Simulation summary

Within r2SCAN meta-GGA, GeSi₂C₂Sn in P3m1, No. 156 is found to have an electronic DOS in a window of about ±0.4 eV centered on the Fermi energy of 0.104 states/eV per atom. Within MACE-MPA-0 (machine-learned potential), V_Se× (6-fold site) in Ni₆MnSe₈ (nickel manganese selenide) in Fm3̄m, No. 225 (relative to the pure elements, supercell of 30 atoms) is found to have an E_f of 1.76 eV. Within DFT (PBE), Pb₂RuFeO₆ (lead ruthenium iron oxide) in Fm3̄m, No. 225 (remark: not the ground state) is found to have a spin polarisation in the vicinity of the Fermi level of 26.19 % and a maximum site-projected spin moment of 3.825 μB. The (101̄0) facet of WN (tungsten nitride) in P6₃mc, No. 186 (thickness t = 7.6 Å) was studied in DFT (PBEsol) (remark: doubtful: it includes the strain energy of another functional's geometry), where its surface formation energy equals 1.63 J/m^2. The (001) surface of NaBiF6 in Fm-3m (8.6 Å film) was studied in r2SCAN meta-GGA, where its surface formation energy equals 0.11 J/m^2. TaNbAsP in Imm2, No. 44 was studied in PET-OMat-S (machine-learned potential), where its atomic volume equals 16.9 Å^3/atom. V_N× in TaMoN (tantalum molybdenum nitride) in P4/nmm, No. 129 (relative to the pure elements, supercell of 24 atoms) was studied in PET-OMat-S (machine-learned potential), where its E_f equals 2.67 eV. Within r2SCAN meta-GGA, Sn_As (site 1 of 3) in Al₅PAs₃Sb in R3m, No. 160 (substituted fraction x = 1/12) is found to have an a of 4.059 angstrom, a unit-cell parameter c of 50.29 angstrom, a mean dopant–neighbour distance over the 4 closest atoms of 2.588 angstrom and a per-atom volume change ΔV/V_0 of 1.278 %. Within PW91, the (010) surface of α-Bi2Pd in C2/m (4.3 Å film) is found to have an electronic DOS in a window of about ±0.2 eV centered on the Fermi energy of 0.578 states/eV per atom. Si₅Ge₃ in P4̄3m, No. 215 was studied in r2SCAN meta-GGA, where its bulk elastic modulus equals 87 GPa. The (010) facet of BaAg₂TiS₄ (barium silver titanium sulfide) in I222, No. 23 (thickness t = 3.5 Å) was studied in PET-OMat-S (machine-learned potential), where its surface formation energy equals 0.20 J/m^2. V_Mg× in MgScGaO₄ (magnesium scandium gallium oxide) in Imma, No. 74 (simulation box of 28 atoms) was studied in DFT (PBEsol), where its M_tot per cell equals 2 μB and its maximum site-projected spin moment equals 0.406 μB. Within WC, NaAsH₆ in R3̄m, No. 166 is found to have an electronic DOS in a window of about ±0.4 eV centered on the Fermi energy of 0.071 states/eV per atom. Within RPBE, the rock-salt ScN(110) surface (thickness t = 4.7 Å) (remark: doubtful: it includes the strain energy of another functional's geometry) is found to have a surface formation energy of 2.76 J/m^2. The (112̄0) facet of TlBiSe₂ (thallium bismuth selenide) in R3̄m, No. 166 (thickness t = 6.5 Å) was studied in HSE03 (remark: doubtful: the gap is so narrow that the bands may be crossed or inverted), where its calculated lowest direct band-gap energy E_dir equals 0.360 eV. Within DFT (PBEsol), Si_As (site 1 of 2) in Sn₄As₃ (tin arsenide) in R3̄m, No. 166 (substituted fraction x = 1/12) (remark: doubtful) is found to have an electronic DOS in a window of about ±0.4 eV centered on the Fermi energy of 0.366 states/eV per atom. Within PBE+D3(BJ), Cdᵢ× in zinc-blende CdS in F4̄3m, No. 216 (in the cadmium-rich limit, using a cell of 32 atoms) (remark: doubtful: it includes the strain energy of another functional's geometry) is found to have an E_f of 2.22 eV. A (110) film of Co-Fe compound CoFe (approx. thickness 10 Å, Hf instead of the outermost Fe) was studied in DFT (PBEsol), where its E_vac − E_F equals 3.73 eV. Within PET-MAD-S 1.6 (machine-learned potential), GaSb (gallium antimonide) is found to have a polycrystalline longitudinal sound velocity of 3.976 km s⁻¹, a polycrystalline transverse sound velocity of 2.286 km s⁻¹ and a θ_D^el of 246.2 K. Experimentally, it has a longitudinal speed of sound of 4.26 km/s (298 K), a transverse speed of sound of 2.52 km/s and a Debye temperature of 266 K (zincblende, 300 K). MgCdZnS₃ (magnesium cadmium zinc sulfide) in C222₁, No. 20 was studied in PET-OMAD-S (machine-learned potential), where its G_VRH equals 20.61 GPa, its VRH Young's modulus equals 55.77 GPa, its maximum phonon frequency at Γ (simulation cell) equals 370.1 cm-1, its alloy formation enthalpy from the I4̄m2 parent compounds Cd₂ZnS₃ and Mg₂ZnS₃ equals -0.846 meV per atom, its Voigt-Reuss-Hill Poisson ratio ν_VRH equals 0.353 and its polycrystalline longitudinal sound velocity equals 4.919 km s⁻¹. Within DFT-LDA, GeSi₅N₈ in I4̄, No. 82 is found to have a calculated largest gap near E_F of 3.580 eV and a calculated energy of the lowest unoccupied state relative to the highest occupied state of 3.580 eV. A sheet of 2H-WTe₂ (3L) was studied in rev-vdW-DF2, where its CBM depth below vacuum equals 3.92 eV. Within DFT (PBEsol), Ru₂Ni₃Si₁₀ (ruthenium nickel silicide) in Immm, No. 71 is found to have an E_f of -0.46 eV per atom. Within vdW-DF2, the (11-20) surface of CdZnSe2 in P3m1 (6.2 Å film) is found to have a surface formation energy of 0.34 J/m^2.